When the etch step (*O)3Si(SH) + HCl(g) → (*O)3SiCl + H2S(g) (HCl replacing SH) on α-cristobalite SiO<sub>2</sub>(101) surface with 4.9 single silanols/nm² (cell area 1.63 nm²) is calculated with r²SCAN+rVV10 (remark: this method missed its lab check on barriers; a higher saddle may lie on the way; a lower path may exist; the saddle covers only a later part of the step), the E(TS) − E(adsorbed reactants) is 1.24 eV, the E(TS) − E(separated reactants) is 0.88 eV and the overall energy barrier (largest increase from any state to a subsequent one, including desorption) is 1.24 eV.

We ran ωB97M-V//r²SCAN+rVV10 with a CCSD(T) cluster correction on the reaction Si3H8(g) + H* → SiH3* + Si2H6(g) (exchange with a surface group; the molecule's Si atom gives one of its own H atoms to the leaving group, and takes the surface's) at a surface Si atom on H-terminated Si(001)-(2×1) under +3.0% in-plane strain (2.51 nm² supercell) (remark: not checked against measurements) and found that its surface reaction barrier from the adsorbed reactant, E<sub>act</sub> is 2.02 eV, its apparent activation energy (TS relative to the separated reactants) is 1.42 eV, its ΔE‡_rev (adsorbed products) is 2.03 eV and its overall energy barrier including desorption (largest rise from any state to a later one) is 2.02 eV.